Calculated properties

r²SCAN gives N replacing O near the interface of SiO2 on the polar GaN surfaces (5.8 Å deep in a-SiO2 on Ga-face GaN (0001), interface 1, 2 Si neighbours) (remark: one site in one model; one charge is only metastable; the same calculation in HSE06 missed its lab check) a transition level above valence band of GaN (+1/0) of -0.09 eV.
unimolecular rate theory on CCSD(T)//PBE0-D3(BJ) gives gaseous Ru(Me-amd)2(CO)2 (10 Pa in 100 Pa of N2, Me-amd: N,N'-dimethylacetamidinate) (remark: the same calculation in ωB97M-V missed its lab check on main-group rates) a log10 of an upper bound on the total one-step unimolecular decomposition rate in s⁻¹ (100 °C) of -5.6, a log10 of an upper bound on the total one-step unimolecular decomposition rate in s⁻¹ (200 °C) of -0.5, a log10 of an upper bound on the total one-step unimolecular decomposition rate in s⁻¹ (300 °C) of 2.7 and a log10 of an upper bound on the total one-step unimolecular decomposition rate in s⁻¹ (400 °C) of 5.0.
RPBE//rev-vdW-DF2 predicts that the reaction Al(dmap)Cl* → Al(dmap)* + Cl* on Al/Cu-terminated θ-CuAl2(101) (dmap: 1-dimethylamino-2-propoxide) (remark: this method puts whole depositions too far uphill) has a reaction energy (each species adsorbed separately) of 0.24 eV.
HSE06 predicts that Mo on In's site next to interstitial F in bixbyite In2O3 (Ia-3) (charge 0, spin 1, on the In site with 6 O at a mean 2.19 Å, about C1 symmetry, nucleus: F with 1 Mo at 2.07 Å, 2 In at 2.23 to 2.31 Å and 2 O at 2.33 to 2.37 Å, part of the defect, 2.07 Å from the atom with the most spin) has a net spin on the atom (in its Voronoi cell) of 0.028 electrons and a net p spin on the atom (in its PAW sphere) of 0.001 electrons.
harmonic transition-state theory on r2SCAN+rVV10//rev-vdW-DF2 predicts that the dissociation of adsorbed CH3C(C)NCCHN into adsorbed CH3C(C)NC and HCN on the Al/Co-terminated CoAl(110) surface bearing 3.3 AlCl per nm² (cell cross-section 0.91 nm^2) (remark: the same calculation in rev-vdW-DF2 missed its lab check on clean surfaces' barriers; the barrier may be too high, as the path starts above the reactants' lowest state; the energy of spin polarization is rev-vdW-DF2's; the slab's lower magnetic state isn't used) has a log10 of the forward rate constant in s⁻¹ (200 °C) of 0.4, a log10 of the forward rate constant in s⁻¹ (300 °C) of 2.8, a log10 of the forward rate constant in s⁻¹ (400 °C) of 4.5 and a log10 of the backward rate constant in s⁻¹ (300 °C, per site at unit coverages) of -8.0.
r2SCAN+rVV10 predicts that the reaction O-AlMe(OiPr)* + NH2 → O-AlMe(OCMe2)* + NH3 (hydrogen abstraction by a radical; following O-H* + AlMe2(OiPr) → O-AlMe(OiPr)* + CH4; the grafted Al is bonded to one O and one OH of the surface) on α-cristobalite SiO2(101) with a single-silanol density of 4.9 nm⁻² (slab area 1.63 nm² per cell) (remark: the saddle may be that of another motion; charges from the smooth valence density) has a Bader charge of the reacting C atom at the transition state of 0.61 e, a Bader charge of the reacting H atom at the transition state of -0.07 e and a Bader charge of the reacting N atom at the transition state of -0.88 e.
harmonic transition-state theory on optB88-vdW//rev-vdW-DF2 predicts that the *TaNI4 + *H → *TaNI3 + *HI step over N-terminated ε-phase TaN(10-11) (remark: the same calculation in rev-vdW-DF2 missed its lab check on barriers; the path's real top is probably higher; only an estimate, as no saddle converged) has a log10 of the backward rate constant in s⁻¹ (300 °C, per site at unit coverages) of 1.4.
r²SCAN predicts that an O atom (bonded to 4 Zn; 3.28 Å from the defect) at an O vacancy holding one H (charge +1; as H on metal; the missing O was bonded to 1 Ga and 3 Zn; nearest metals Ga at 1.9 Å, Zn at 2.1 Å, Zn at 2.7 Å, Ga at 2.8 Å and Zn at 3.1 Å) in amorphous gallium-zinc oxide (1:1 Ga:Zn) (remark: not checked against measurements; a learned potential made the glass; without the cell's charged background, about 0.2 eV higher per unit of positive charge; with the core hole its sign may differ) has an initial-state O 1s binding-energy shift (relative to its element's mean in the defect-free film) of -0.61 eV and an initial-state O 1s binding-energy shift (relative to the same atom without the defect) of -0.29 eV.
PBEsol at r2SCAN's lattice gives the Fe(Ga)-Mg(Ga) complex in gallium(III) nitride (GaN) (charge -1, Cs symmetry, local vibrational mode: the 3rd highest of 3, in a phonon gap) (remark: its lab check passed, but had no case like this) a harmonic wavenumber of 351 cm-1.
r2SCAN+rVV10 gives the ligand transfer F* + SOCl2 → Cl* + SOFCl, which hands Cl to a top Zr atom (originally bonded to 6 F) on (100) surface of β-ZrF4 (1.54 nm^2 surface supercell) (remark: this method missed its lab check on barriers; a higher saddle may lie on the way; a lower path may exist) an activation barrier (from the adsorbed state) of 1.21 eV, a transition-state energy (relative to the separated reactants) of 0.12 eV, a reverse barrier (from the adsorbed products) of 0.37 eV and an overall barrier (largest rise from any state to a later one, desorption included) of 1.29 eV.
rev-vdW-DF2//r2SCAN+rVV10 gives SiH2(NHtBu)2 adsorbed on fluorinated rutile SnO2(110), with 4.7 terminal F and 4.7 bridging F per nm² (coverage 0.58 per nm², reacted: its Si on 1 F, rearranged, and in the adsorbate 1 Si-H bond opened and 1 N-H bond formed) (remark: not checked against measurements; electrons probably enter the slab's conduction band, so it's sensitive to the cell and method; depends on the slab's thickness; other products may be lower) a reactive adsorption energy from the gas (negative if exothermic) of -4.30 eV.
PBEsol ΔSCF on HSE06 geometries predicts that a Si atom (bonded to 3 Si at 2.32 to 2.36 Å and 1 Ge at 2.39 Å; 3.9 Å from the defect's centre; 6.3 Å into the Si0.75Ge0.25 from the interface) at a Ge vacancy (charge -1; spin moment 1 μB; 6.3 Å into the Si0.75Ge0.25 from the interface) in a stack of SiO2/Si0.75Ge0.25(001) stack with the Si0.75Ge0.25 coherently strained to silicon (remark: atoms' shifts narrowly missed their lab check; one small model of the interface; the alloy is an ordered stand-in; the frozen core made Si's shifts 12% too large in test molecules) has an initial-state part of the Si 2p shift (relative to the mean line inside the Si0.75Ge0.25 without the defect) of -0.51 eV and a final-state (screening) part of the Si 2p shift (relative to the mean line inside the Si0.75Ge0.25 without the defect) of -0.02 eV.
transition-state theory on r2SCAN+rVV10 with PBEsol's prefactor predicts that a single Au adatom on Rh(111) (remark: this method missed its lab check on barriers; the slab's magnetism may be an artefact) has a rate per path of hopping in the easiest direction (25 °C) of 7.2e+09 s⁻¹ and a rate per path of hopping in the easiest direction (100 °C) of 2e+10 s⁻¹.
LAK on r2SCAN geometries gives an O atom (bonded to 1 Ga and 3 Zn; to 1 Ga and 2 Zn without the defect; 3.46 Å from the defect) at interstitial H (charge -1; as a hydroxyl; nearest metals Zn at 2.6 Å, Zn at 2.7 Å, Zn at 2.9 Å, Ga at 3.0 Å and In at 3.2 Å) in amorphous 1:3:6 indium-gallium-zinc oxide (remark: such values missed their lab check; a learned potential made the glass; it may ionize in a larger cell; metals trap two of the electrons, and in HSE06 such forms are almost never as stable as charge +1) a quadrupole coupling C_Q of ¹⁷O of 3.50 MHz.
PBEsol gives manganese impurity at the CSL Σ3 (111)[1-10] symmetric tilt boundary in face-centred cubic iridium (one impurity atom per 0.77 nm²) (remark: only its sign in r2SCAN was checked against measurements) a Rice-Wang change in the work of separation per solute atom (negative if embrittling) (solute left where the cleavage finds it) of 0.26 eV.
HSE06 gives the Be(Al)-C(N) complex in aluminum nitride (AlN) (charge +1, spin 1/2, about Cs symmetry, nucleus: Al with 4 N at 1.87 to 2.02 Å, 3.0 Å from the atom with the most spin, mean of 2 alike) (remark: this charge is never the stable one; the isotropic part lacks core polarization) an isotropic ²⁷Al hyperfine coupling a of 31.3 MHz and an axial ²⁷Al hyperfine coupling b (A∥ = a + 2b) of 3.79 MHz.